Simulation summary

1. CuCo3La2As4 in P-4m2: r²SCAN density of states N(E) averaged over approximately EF ± 0.4 eV 0.397 states/eV per atom, degree of spin polarisation around EF -5.62 %, maximum atom-resolved spin moment 1.691 μ_B
2. ZnCd5S2Te4 in P3m1, neutral Te vacancy defect (Vac_{Te}) (site 3 of 4), vs. pure elements, 48 atoms/cell: r2SCAN+D3(BJ)-ATM+SOC (remark: doubtful: it includes the strain energy of another functional's geometry) ΔEf 2.80 eV
3. purple plague (Al2Au) in Fm-3m, Ag substituting for Au (Ag_{Au}), sublattice concentration 1/8: GGA-PBEsol substitution energy 1.30 eV
4. Hf2NbWC4 in C2/m, (010) surface, 4.7 Å film: HSE work function φ 3.80 eV
5. Rh2CaP2 in I4/mmm, Pt substituting for Rh (Pt_{Rh}), sublattice concentration 1/10: r²SCAN density of states N(E) averaged over approximately EF ± 0.4 eV 0.491 states/eV per atom
6. HgMnCd2Te4 in Pmm2, Fe substituting for Mn (Fe_{Mn}), sublattice concentration 1/4: r2SCAN+rVV10 substitution energy 1.37 eV
7. PtIr7 in Fm-3m, neutral Ir vacancy defect (Vac_{Ir}) (next to 10 Ir and 2 Pt), simulation box of 32 atoms: r²SCAN average outward movement of the atoms coordinating the defect site -0.019 Å, maximum change in position of a host atom 0.102 Å
8. AuPd4 in Immm: HSE (remark: doubtful: it includes the strain energy of another functional's geometry) ΔEf -0.05 eV/atom
9. Cr4KO8 in I4/m, neutral N interstitial defect (N_{i}), simulation box of 26 atoms: r2SCAN+rVV10 density of states N(E) averaged over approximately EF ± 0.4 eV 0.290 states/eV per atom, degree of spin polarisation around EF 98.24 %, net magnetic moment of the simulation cell (spin only) 17 μ_B, maximum atom-resolved spin moment 2.080 μ_B
10. In3AlP3As in Amm2: SCAN0 calculated band gap 2.38 eV
11. NiRuSi in Pnma: GGA-PBEsol density of states N(E) averaged over approximately EF ± 0.4 eV 0.789 states/eV per atom, modulus of rigidity (Hill average) 101.1 GPa, E_Hill 268.7 GPa, highest Γ-point phonon frequency of the simulation cell 404.6 cm⁻¹, Poisson's ratio (Voigt–Reuss–Hill average) 0.328, speed of sound (longitudinal, polycrystalline) 6.687 km/s
12. BiIn2Au2(100) slab in Cmc21, film thickness 8.6 Å: HISS work function φ 4.34 eV
13. Al5Mo in R-3c: MS-B86bl density of states N(E) averaged over approximately EF ± 0.4 eV 0.254 states/eV per atom
14. Zn2NiPt6 in Fmmm: r2SCAN+SOC density of states N(E) averaged over approximately EF ± 0.4 eV 0.787 states/eV per atom
15. Sc2Pt4AlGe in Amm2, (010) surface, 7.0 Å film: optB88-vdW calculated band gap 0.00 eV
16. HfNi6Zn in P-6m2: r²SCAN density of states N(E) averaged over approximately EF ± 0.4 eV 0.827 states/eV per atom, degree of spin polarisation around EF -31.74 %, modulus of rigidity (Hill average) 59.48 GPa, E_Hill 161.6 GPa, second-order elastic constant C11 265.9 GPa, second-order elastic constant C12 159.4 GPa
17. Hf3Se2 in I4/mmm: HSE06+D3(BJ) density of states N(E) averaged over approximately EF ± 0.2 eV 0.248 states/eV per atom
18. MgGeF4 in P1: HSEsol (remark: doubtful) CBM effective mass 1.67 mₑ
19. GaAl3Hg4Co4Rh4 in P-43m: GGA-PBEsol mean atomic volume 14.3 Å^3/atom
20. AlZnNi4Zr2(10-10) slab in P-3m1, film thickness 3.5 Å: r²SCAN work function φ 3.62 eV
21. orthorhombic Cu2GeSe3: vdW-DF3-opt2 density of states N(E) averaged over approximately EF ± 0.4 eV 0.207 states/eV per atom
22. BiSn4La3 in I4/mcm, Pb substituting for Sn (Pb_{Sn}), sublattice concentration 1/16: PET-MAD-S 1.6 (machine-learned potential) substitution energy 0.20 eV
23. Co3Ru3WTi in P-4m2, Zr substituting for Ti (Zr_{Ti}), sublattice concentration 1/4: r2SCAN+rVV10+SOC density of states N(E) averaged over approximately EF ± 0.4 eV 1.024 states/eV per atom
24. CrSc2C2 in C2/m, vanadium substituting for Cr, sublattice concentration 1/6: HSE12s density of states N(E) averaged over approximately EF ± 0.4 eV 0.420 states/eV per atom
25. GaIn4NAs4(100) slab in I-4, film thickness 13.6 Å: HSE03 calculated band gap 1.09 eV
26. Cd5MgS4Te2 in Cm, neutral Cd vacancy defect (Vac_{Cd}) (site 3 of 5), simulation box of 36 atoms: r2SCAN+D3(BJ)-ATM (remark: doubtful: the moment doesn't fit the electron count, so bands are partly filled on this k-mesh) net magnetic moment of the simulation cell (spin only) 1 μ_B, maximum atom-resolved spin moment 0.126 μ_B
27. Mo3WTa2N4 in P4mm: SOGGA11 density of states N(E) averaged over approximately EF ± 0.4 eV 0.302 states/eV per atom
28. IrCr5(110) slab in P4/mmm, film thickness 8.0 Å: SOGGA (remark: doubtful: it includes the strain energy of another functional's geometry) surface energy 3.47 J/m²
29. CdPtRh2O6 in Cmmm, neutral Rh vacancy, 30-atom cell, from the pure elements: r2SCAN+D3(BJ)-ATM ΔEf 5.17 eV
30. Heusler FeCo2Ge in Fm-3m: OFR2 (remark: doubtful) degree of spin polarisation around EF -60.61 %
31. Ag3Au2(010) slab in Fdd2, film thickness 10.5 Å: MS-PBEl (remark: doubtful: a label or description may not fit the structure that was computed) work function φ 4.21 eV
32. Pd3IrGe2Si2 in Pm, Sn substituting for Ge (Sn_{Ge}) (site 1 of 2), sublattice concentration 1/8: GGA-PBEsol substitution energy 0.35 eV